{"formula": "O3-NiO2", "case": "two-dimensional structure, thickness of 4 layers", "xc": "LAK", "ionization energy [eV]": 8.81}
{"formula": "In6P5As", "sg": "C2", "case": "(100) surface, 6.3 Å film", "xc": "r2SCAN", "ionization energy [eV]": 5.33}
{"formula": "ZnCN2", "sg": "I-42d", "case": "(110) surface, 12.4 Å film", "xc": "r2SCAN+D3(BJ)", "ionization energy [eV]": 6.29}
{"formula": "Cs2PbCl2At2", "sg": "I4/mmm", "case": "(100) surface, 14.1 Å film", "xc": "mBEEF", "ionization energy [eV]": 5.35}
{"formula": "HBiSe2O6", "case": "neutral O vacancy (site 5 of 6) in a sheet, 30-atom cell", "xc": "PBEsol", "remark": "doubtful", "ionization energy [eV]": 5.04}
{"formula": "CsSrBr3", "sg": "R-3", "case": "(11-20) surface, 8.1 Å film", "xc": "r2SCAN", "ionization energy [eV]": 6.82}
{"formula": "orthorhombic In2SnTeO8", "sg": "Cmmm", "case": "(010) facet, 10.5 Å slab", "xc": "r2SCAN", "ionization energy [eV]": 7.63}
{"formula": "orthorhombic CsKAgSb", "sg": "Ama2", "case": "(110) facet, 10.2 Å slab", "xc": "r2SCAN+D3(BJ)", "ionization energy [eV]": 2.01}
{"formula": "tetragonal Sn2HgS3", "sg": "I4/mmm", "case": "(100) facet, 3.9 Å slab", "xc": "r2SCAN+SOC", "ionization energy [eV]": 5.69}
{"formula": "rhombohedral NaLuSe2", "sg": "R-3m", "case": "(11-20) facet, 8.0 Å slab", "xc": "LDA", "ionization energy [eV]": 5.24}
{"formula": "monoclinic SrBiBS4", "sg": "C2/m", "case": "(001) facet, 14.6 Å slab", "xc": "HSE06", "ionization energy [eV]": 6.37}
{"formula": "triclinic In2SiS3", "sg": "P-1", "case": "two-dimensional structure, 1 layer thick", "xc": "HISS", "ionization energy [eV]": 5.74}
{"formula": "orthorhombic BaSe3", "sg": "Cmcm", "case": "(001) facet, 14.6 Å slab", "xc": "HSE06", "ionization energy [eV]": 4.88}
{"formula": "rhombohedral Ga3B2NP4", "sg": "R3m", "case": "(11-20) facet, 6.9 Å slab", "xc": "r2SCAN+SOC", "ionization energy [eV]": 5.46}
{"formula": "wolframite-type ScNbO4", "sg": "P2/c", "case": "(110) surface, 7.3 Å film", "xc": "HSE06", "ionization energy [eV]": 7.73}
{"formula": "orthorhombic HgZn2O3", "sg": "Fdd2", "case": "(010) facet, 5.1 Å slab", "xc": "PBEsol", "ionization energy [eV]": 5.86}
{"formula": "orthorhombic HgSe", "sg": "Pmmn", "case": "(001) facet, 6.4 Å slab", "xc": "HSEsol", "ionization energy [eV]": 5.39, "expt.": "HgSe (F-43m): ionisation energy = 5.8 eV (photoelectric threshold)"}
{"formula": "monoclinic AgAs2", "sg": "P21/c", "case": "(100) facet, 11.7 Å slab", "xc": "r2SCAN", "ionization energy [eV]": 4.37}
{"formula": "VPt3S2Se6", "case": "Rh_Pt (site 3 of 3) in a sheet, 11.1% Rh substitution", "xc": "r2SCAN", "ionization energy [eV]": 5.63}
{"formula": "monoclinic Fr2Na3Br5", "sg": "C2/m", "case": "(010) facet, 9.3 Å slab", "xc": "HSE06", "ionization energy [eV]": 6.63}
{"formula": "hexagonal Na6AsBi", "sg": "P-6m2", "case": "(11-20) facet, 5.2 Å slab", "xc": "PBEsol", "ionization energy [eV]": 2.89}
{"formula": "tetragonal Mg2SeTe", "sg": "P4/mmm", "case": "(110) facet, 11.4 Å slab", "xc": "LDA", "ionization energy [eV]": 5.43}
{"formula": "hexagonal BaO", "sg": "P63/mmc", "case": "(10-10) facet, 7.8 Å slab", "xc": "HSEsol", "ionization energy [eV]": 3.59, "expt.": "BaO (Fm-3m): ionisation energy = 5 eV (photoemission threshold)"}
{"formula": "tetragonal Ca2CuFeO3Se", "sg": "P4/nmm", "case": "(100) facet, 7.6 Å slab", "xc": "HSE06", "ionization energy [eV]": 3.52}